transition-state theory on r²SCAN+rVV10 predicts that the reaction Ga(C2H5)2* → GaC2H5* + H* + C2H4(g) (β-hydride elimination; the group's β H atom goes to a surface Si atom that is three or more bonds from its site) at the two atoms of one dimer (Si-Ga(C2H5)2 and Si-H) on Si(001)-(2×1) with no spectator adsorbates around the reaction site (cell cross-section 2.36 nm² parallel to the surface) (remark: not checked against measurements; the surface rearranged as it relaxed) has a lg(k/s⁻¹), path start → TS, at 400 °C of 10.0, a lg(k/s⁻¹), path start → TS, at 600 °C of 10.5, a lg(k/s⁻¹), path start → TS, at 800 °C of 10.9 and a lg(k/s⁻¹), path start → TS, at 1000 °C of 11.2.

ωB97X-D3(BJ) predicts that gaseous Te(OEt)2⁺ (doublet, cation of: diethoxotellurium) has a shortest Te–O bond length (central atom to ligand) of 1.859 Å, a longest Te–O distance from the central atom to a ligand of 1.878 Å and an O-Te-O bond angle of 96 deg.

ωB97X-D3(BJ) gives gaseous HfMeCl⁻ (doublet, anion of: chloro(methyl)hafnium) a zero-point energy correction of 0.894 eV, a lowest normal-mode frequency (harmonic) of 43 cm-1 and a highest ν_harm of 3094 cm-1.

DD-PBE0 on HSE06 geometries gives the H_i-Mg_Si complex in 4H-silicon carbide (4H polytype, charge 0, spin 1/2, on the quasi-cubic site of Si, about C1 symmetry, nucleus: Mg with 1 H at 1.75 Å and 5 C at 2.00 to 2.60 Å, part of the defect, 2.07 Å from the atom with the most spin) (remark: rough, as it's sensitive to the k-mesh; the isotropic part lacks core polarization) a ²⁵Mg Fermi contact term a_iso of 6.52 MHz and an anisotropic ²⁵Mg hyperfine coupling constant b (A∥ = a + 2b) of -3.77 MHz.

ωB97M-V//ωB97X-D3(BJ) gives gaseous AlH3(OH2) (name: aquatrihydridoaluminium) a contribution of hydrogen 1s atomic orbitals to the molecular orbital that loses an electron on vertical ionization of 70 %, a contribution of aluminum 3p atomic orbitals to the molecular orbital that loses an electron on vertical ionization of 24 % and a √⟨r²⟩ of the orbital emptied upon vertical ionization of 1.7 Å.

PBEsol + spin-orbit coupling + Landauer transport predicts that the bcc W(001)/O (8.3 atoms/nm²)/bcc W(001) interface (sequence from the lowest layer up, close-packed atomic rows parallel to each other) (remark: the same calculation in r2SCAN missed its lab check on sharp joins of pure metals; an idealized interface; a lower structure may exist) has an AR of 1.50 fΩ m², a mean electron reflectivity of 55.2 % and a Landauer conductance per unit cross-sectional area of 0.3673 ×10¹⁵ S/m².

DFT-HSE06 gives F on O's site next to interstitial F in α-quartz SiO2 [P3221] (in its lowest form at each charge) (remark: the pair may not be bound; not checked against measurements) a lowest diagonal component of the elastic dipole tensor in its principal axes, for charge state -2 and a Fermi level at the valence band edge (positive if it swells the crystal) of 1.9 eV, an intermediate principal component of the defect elastic dipole in charge state -2, Fermi energy at the valence-band maximum, positive for a defect that expands the host of 4.3 eV and a largest elastic dipole eigenvalue at charge -2, Fermi energy at the valence-band maximum (positive if the lattice expands) of 6.8 eV.

rev-vdW-DF2//r²SCAN+rVV10 gives the reaction Al(acac)2* + F* + Sn(acac)2(g) → Al(acac)3* + SnF(acac)(g) at a top Al atom (originally bonded to 2 O and 2 F) on amorphous Al2O3 with 7.2 F per nm² (1.11 nm² cell) (remark: not checked against measurements; a state may be metastable; crowded by its periodic images; one patch of a glass that a learned potential made; the surface is metastable, as it has a lower form) a reaction energy of the ligand uptake step of 0.14 eV.